Calculations on InAlPSb (11-20) (space group R3m, rhombohedral) (4.2 Å thick) with PBEsol yield a mean nearest-neighbour (NN) spacing of 2.455 Å, a separation of the film's two opposite outermost atomic planes of 3.225 Å and a minimum distance between any two atoms of 2.303 Å.
Calculations on GaAlInP2As (space group Cm, monoclinic) with r2SCAN yield an a-axis length of 17.52 Å, a b lattice parameter of 4.008 Å and a cell parameter along the c axis of 8.030 Å.
Calculations on Sn substituting for As in InAlAs2 (space group P-3m1) (12.5% Sn) with r2SCAN yield an a-axis length of 3.891 Å, a cell parameter along the c axis of 6.591 Å, an average nearest-neighbor distance at the 6-coordinate dopant site of 2.956 Å and a ΔV/V (per-atom volumes) of 4.165 %.
Calculations on MgFeO2 (11-20) (space group R-3m, rhombohedral) (4.4 Å thick) with MACE-MPA-0 (machine-learned potential) yield a specific surface energy of 1.55 J m⁻².
Calculations on the (010) surface of W3Mo (space group Cmmm) (4.4 Å film) with LDA yield a work function φ of 4.79 eV.
Calculations on TaWS2Se2 (space group P-6m2, hexagonal) with PBE+D3(BJ) yield a Voigt–Reuss–Hill shear modulus of 36.63 GPa, a Hill-averaged Young's modulus of 90.94 GPa, a C11 of 193.6 GPa, a C12 of 57.46 GPa, a C13 of 9.74 GPa and a C33 of 69.94 GPa.
With PW91, we obtain for A-type Sc2O3 (0001) (5.5 Å thick) an ionisation energy of 7.12 eV.
Calculations on CuZr2Sb3 (space group P-4m2, tetragonal) with PBEsol yield an electronic DOS in a window of about ±0.4 eV centered on the Fermi energy of 0.569 states/eV per atom.
With HSE06, we obtain for La3LuO6 (010) (space group Cm, monoclinic) (5.8 Å thick) (remark: doubtful: the cell's symmetry or starting geometry may have kept it from a lower structure) a computed energy band gap of 3.57 eV.
With PBEsol, we obtain for Ti2GaSeS2 (100) (space group C2, monoclinic) (7.1 Å thick) an electronic DOS in a window of about ±0.2 eV centered on the Fermi energy of 0.665 states/eV per atom.
Calculations on VIrO4 (100) (space group Cmmm, orthorhombic) (6.3 Å thick) with RPBE (remark: doubtful: it includes the strain energy of another functional's geometry) yield a specific surface energy of 0.56 J m⁻².
Calculations on Ge substituting for Si in YIr2Si2 (space group I4/mmm) (1 in 10) with PBE (remark: doubtful: it includes the strain energy of another functional's geometry) yield a substitution energy E_sub of 0.91 eV.